DFT results

r2SCAN predicts that the rubidium thallium rhodium fluoride RbTl2Rh3F12 (R-3m, no. 166) has a m* of holes parallel to the (001) plane of 5.3 m0.

r2SCAN gives the lead gadolinium bismuth oxide Pb4Gd3BiO14 (R-3m, no. 166) an average spin moment per Gd atom including induced moments of 7 μ_B.

r2SCAN gives CaB4S7 (Pmn21) a bulk/shear modulus ratio of 1.23, a longitudinal acoustic velocity of 6.78 km s⁻¹, a sound velocity v_T (shear mode) of 4.23 km s⁻¹, a mean sound speed of 4.66 km s⁻¹, a θ_D of 553 K and a κ_min of 1.3 W/m·K.

r2SCAN gives Zr2PdPt5 intermetallic (Pbam, no. 55) a mean Zr Bader volume of 11.6 Å³, a mean Pd Bader volume of 15.8 Å³ and a mean Pt Bader volume of 18.1 Å³.

r2SCAN gives Ba2MgIn4Sn3 (P-4m2) an interband ε_2 at 3 eV of 15 and an interband ε_2 at 5 eV of 4.4.

r2SCAN gives Ba2CuPoO6 (Fm-3m) a Cu–O nearest-neighbor distance of 2.04 Å, a Po–O nearest-neighbor distance of 2.09 Å and a Ba–O nearest-neighbor distance of 2.92 Å.

r2SCAN predicts that NiSn2 intermetallic (Fm-3m, no. 225) has a shear modulus μ of 38.1 GPa, an E-modulus of 101 GPa, a Poisson's ratio ν of 0.32, a mass per unit volume of 8.17 g/cm³, a B of 94.5 GPa and an elastic anisotropy index Aᵁ of 0.21.

r2SCAN+rVV10 shifted to the HSE06 gap predicts that MgCs2Po2 (Ibam, no. 72) has an index of refraction along a at a wavelength of 589 nm of 2.35, a refractive index along the b axis at 589 nm of 2.36 and a n_c(589 nm) of 2.43.

r2SCAN predicts that the 99Ru Mössbauer spectrum of HfZrFeRu (F-43m) has a Ru isomer shift δ (vs. Ru metal) of 0.14 mm/s, a Ru quadrupole coupling constant of -0.08 mm/s, a principal component of the electric field gradient at the ruthenium site of -0.97 ×10²¹ V/m² and an asymmetry parameter of the electric field gradient at Ru of 0.00.

r2SCAN predicts that Cr3Mn intermetallic (P4/mmm, no. 123) has a principal component of the electric field gradient at the manganese site of -0.09 ×10²¹ V/m², an asymmetry parameter of the electric field gradient at Mn of 0.00, a magnitude of e²qQ/h at the Mn site of 0.755 MHz and a highest pure quadrupole resonance frequency of manganese of 0.227 MHz.

r2SCAN gives the silver magnesium iridium chloride AgMgIrCl6 (P-31c, no. 163) a principal component of the electric field gradient at the chlorine site of 18.0 ×10²¹ V/m², an asymmetry parameter of the electric field gradient at Cl of 0.67, a magnitude of e²qQ/h at the Cl site of 35.6 MHz and a highest pure quadrupole resonance frequency of chlorine of 19.1 MHz.

r2SCAN predicts that LaSc2Ni9 intermetallic (P6_3/mmc, no. 194) has a shortest Ni–Ni bond length of 2.38 Å, a Sc–Ni nearest-neighbor distance of 2.78 Å and a La–Ni nearest-neighbor distance of 2.82 Å.

r2SCAN+rVV10 predicts that KNiPuSe3 (P21/m) has a Ni–Se nearest-neighbor distance of 2.37 Å, a Pu–Se nearest-neighbor distance of 2.83 Å and a K–Se nearest-neighbor distance of 3.29 Å.

r2SCAN predicts that Mg5Zn4Al4 intermetallic (I4/m, no. 87) has a Re(ε) at 633 nm of -28 and an ε″(633 nm) of 27.

r2SCAN gives the yttrium gallium germanide Y2Ga3Ge2 (C2/m, no. 12) a C_abs/V of a small sphere in water (400–700 nm) of 11 μm²/μm³ and a C_abs/V of a small sphere in water (700–1350 nm) of 3.7 μm²/μm³.

r2SCAN gives Y2AuZn5 intermetallic (Cmcm, no. 63) a Re(ε) at 633 nm of -13 and an ε″(633 nm) of 13.